luzonite Cu₃AsS₄, Te on the Cu site (TeCu) (site 1 of 2), 1 in 12 by hybrid DFT (HSE06) (remark: doubtful: it includes the strain energy of another functional's geometry) -> substitution energy 3.30 eV
Al₂GaPN₂ (C2) by LAK (remark: doubtful: it includes the strain energy of another functional's geometry) -> energy of mixing from Al2GaP3 and Al2GaN3 in the Immm structure 317.2 meV/atom
NbWSi₃C₅ (P3m1), N on the C site (NC) (site 4 of 5), 1 in 20 by optB86b-vdW -> density of states within about 0.4 eV of the Fermi level 0.322 states/eV per atom
Ti₃Pd₃Ge₂Si (P6̄2m) by DFT-PBEsol -> volume 14.9 Å³/atom
Nb (P6₃/mmc), substitutional vanadium (16-fold site), 1 in 36 by r2SCAN+rVV10+SOC (remark: doubtful: it includes the strain energy of another functional's geometry) -> substitution energy 1.17 eV
CsFeI3 (C2/m) by SCAN+rVV10 (remark: doubtful: it includes the strain energy of another functional's geometry) -> energy of formation -1.13 eV/atom
ordered Ga₀.₂₅Al₀.₇₅Sb (I4̄2m) by DFT (r2SCAN) -> lattice constant a 6.167 Å, lattice constant c 12.33 Å
Sr₂RuAlO₆ (Fm3̄m) by DFT-PBEsol (remark: not the ground state; doubtful: the moment doesn't fit the electron count, so bands are partly filled on this k-mesh) -> density of states within about 0.4 eV of the Fermi level 0.305 states/eV per atom, spin polarisation near the Fermi level 2.66 %, largest spin moment on one atom 1.568 μB
Hf₃TaS₂Se₆ (P2/m) by r2SCAN+D3(BJ) -> lattice constant a 8.797 Å, lattice constant b 3.643 Å, lattice constant c 8.847 Å
BaPb₃ (0001) (R3̄m), 22.9 Å film by rev-vdW-DF2 (remark: doubtful: it includes the strain energy of another functional's geometry) -> surface energy 0.51 J/m2
Ca₂SnO₄ (Pbam), Se on the Sn site (SeSn), 1 in 4 by CAM-B3LYP -> calculated widest gap near the Fermi level 6.649 eV, calculated gap between filled and empty levels 6.649 eV; vs lab value: undoped Ca2SnO4 (Pbam): band gap 5.05 eV
Pt₅NiAs (Pmmm), P on the As site (PAs), 1 in 4 by DFT-PBEsol -> lattice constant a 3.863 Å, lattice constant b 3.868 Å, lattice constant c 7.031 Å, mean distance from the doped site to its 8 nearest neighbours 2.445 Å, change in volume per atom -1.177 %
In₂SiS₂Se (P1̄), two-dimensional crystal, 1 layer by DFT (LDA) -> calculated band gap 2.05 eV
Bi₂Sb₄Se₃Te₆ (P3m1), neutral Sb monovacancy (VSb) (site 2 of 4), 45-atom cell, from the pure elements by DFT-PBEsol (remark: doubtful: it includes the strain energy of another functional's geometry) -> defect formation energy 2.02 eV
TaWN₂ (P3m1), Se on the N site (SeN) (next to 4 W), 6.25% Se by r2SCAN+SOC (remark: doubtful: the cells may differ in a second way, such as a distortion that only some of them made, so their differences needn't come from the stated change) -> density of states within about 0.4 eV of the Fermi level 0.373 states/eV per atom
BaSr₂Zn (110) (P4mm), 8.5 Å film by DFT-PBEsol -> surface energy 0.46 J/m2
Cs2Li2HfSe4 (C222), neutral Hf interstitial, 36-atom cell by HSE06+SOC -> calculated widest gap near the Fermi level 2.317 eV, calculated gap between filled and empty levels 0.736 eV
MgIr8 (I4/mmm) by SevenNet-0 (machine-learned potential) -> bulk modulus 217 GPa
Ni₄Si (110) (I4/m), 7.7 Å film by r2SCAN+rVV10 -> work function 4.49 eV
WPtNi2 (I-4m2) by DFT (r2SCAN) -> energy of formation -0.17 eV/atom
HfZrPtS6 (P3m1), neutral S vacancy (site 1 of 6), 36-atom cell, from the pure elements by PET-OMat-S+D3(BJ) (machine-learned potential) -> defect formation energy 4.02 eV
Sc₃AlO₆ (C2/m), Ti on the Sc site (TiSc) (5-fold site), 1 in 12 by DFT (r2SCAN) -> substitution energy 1.97 eV
murdochite-type Mg₆MnO₈ by TM (remark: doubtful: it includes the strain energy of another functional's geometry) -> energy of formation -2.68 eV/atom
TaMoAs2 (P-3m1) by MS-PBEl (remark: doubtful: it includes the strain energy of another functional's geometry) -> energy of formation -0.34 eV/atom